Calculations on an O atom (bonded to H and S) of intact adsorbed MeSO3H on Co(0001) (clean surface) (adsorbed at a surface density of 1.19 × 10¹⁴ per cm²) with PBEsol ΔSCF on r2SCAN+rVV10 geometries (remark: not checked against measurements; at best metastable, as a reacted form is lower) yield a core-level O 1s binding-energy shift (relative to O bonded to H and S in gaseous MeSO3H, after adding the adsorbate-free surface's work function) of -2.09 eV. With r2SCAN ΔSCF, we obtain for the O atom (of those within 4 Å) whose 1s level changes most at an O vacancy (charge 0) in low-density non-crystalline InGaZnO₄ (mass density 5.53 g/cm³) (remark: not checked against measurements; a learned potential made the glass; some sites may ionize in a larger cell; some sites include a lasting rearrangement of the glass) a mean O 1s binding energy of 32 sites minus that of all O atoms in the defect-free film of -0.09 eV, an O 1s core-level shift (CLS) from the mean O 1s BE of the defect-free film, minimum across 32 sites of -1.12 eV, an O 1s core-level binding energy shift relative to the O average in the defect-free film (maximum over 32 sites) of 1.25 eV, an O 1s ΔBE spread (1σ over 32 sites) of 0.55 eV and an O 1s core-level shift (CLS) from the mean O 1s binding energy of the defect-free film, averaged over the 5 sites with 2 In and 1 Ga nearest neighbours of -0.20 eV. Calculations on an O atom (bonded to C and Hf) of intact adsorbed Hf(OtBu)4 on Mo(110) (clean surface) (adsorbed at a surface density of 0.65 × 10¹⁴ per cm²) with RPBE ΔSCF on r2SCAN+rVV10 geometries (remark: not checked against measurements) yield a core-level O 1s binding-energy shift (relative to O bonded to C and Hf in gaseous Hf(OtBu)4, after adding the adsorbate-free surface's work function) of -0.58 eV. With r2SCAN ΔSCF on HSE06 geometries, we obtain for an O atom (bonded to 2 Si at 1.65 to 1.86 Å, 1 La at 2.46 Å and 1 Hf at 2.58 Å; bonded to the added La; 0.5 Å into the amorphous SiO2 from the interface) at an O vacancy with 2 La in place of Hf and Zr beside it (charge -2; 0.8 Å into the orthorhombic Hf0.5Zr0.5O2 from the interface) in a stack of orthorhombic Hf0.5Zr0.5O2(100) on amorphous SiO2 (remark: atoms' shifts narrowly missed their lab check; one small model of the interface; the alloy is an ordered stand-in) an O 1s core-level shift (CLS) referenced to the same atom in the defect-free cell of -1.69 eV.